Computed values

* reduced-density amorphous InGaZnO₄ (ρ = 5.24 g cm⁻³), In atom (bonded to 5 O; 3.88 Å from the defect) at interstitial H (charge +1; as a hydroxyl; nearest metals Zn at 2.4 Å, Zn at 2.5 Å, In at 2.7 Å, Ga at 3.5 Å and In at 3.6 Å): HSE06 on r2SCAN geometries (remark: such values missed their lab check, which had only other elements; a learned potential made the glass) C_Q (e²qQ/h) of ¹¹⁵In 137 MHz